Computed values

With DFT-LDA, we obtain for K2TaCl6 [Fm-3m, cubic] an electronic DOS in a window of about ±0.2 eV centered on the Fermi energy of 0.751 states/eV per atom. Calculations on Pt2NiCuAl6 [P3m1, trigonal] with vdW-DF2 yield an electronic DOS in a window of about ±0.2 eV centered on the Fermi energy of 0.195 states/eV per atom. Calculations on Zr2CoNi3Ge3 [Amm2, orthorhombic] ((001) in-plane biaxial strain of +2%) with AM05 yield an electronic DOS in a window of about ±0.2 eV centered on the Fermi energy of 0.756 states/eV per atom. With r2SCAN meta-GGA, we obtain for PuPt2Si2 [P4/nmm, tetragonal] (remark: not the ground state) an electronic DOS in a window of about ±0.2 eV centered on the Fermi energy of 0.682 states/eV per atom, a spin polarization near E_F of 33.49 % and a highest spin moment of any atom of 4.960 μ_B. With BEEF-vdW, we obtain for Ru2Ni3 [Immm, orthorhombic] an electronic DOS in a window of about ±0.2 eV centered on the Fermi energy of 1.325 states/eV per atom. With MS2, we obtain for Hf2Ta3Sb4 [Cm] an electronic DOS in a window of about ±0.2 eV centered on the Fermi energy of 0.582 states/eV per atom. Calculations on V2GaC MAX phase with r²SCAN+rVV10 yield an electronic DOS in a window of about ±0.2 eV centered on the Fermi energy of 0.564 states/eV per atom. With GGA-PBEsol, we obtain for Y4Ir3Au [P4/mmm, tetragonal] (+2% uniaxial strain parallel to [100]) (remark: doubtful) an electronic DOS in a window of about ±0.2 eV centered on the Fermi energy of 0.464 states/eV per atom.